Simulation summary

Sc2ZnHfO6 [R3] was studied in LDA+U (remark: without LO-TO splitting), where its maximum zone-center phonon frequency (no LO-TO splitting) equals 682 cm-1.

Y3Ru2Zn [P4/mmm] was studied in HSE06, where its D(E) averaged from about 0.2 eV below to about 0.2 eV above EF equals 0.575 states/eV per atom.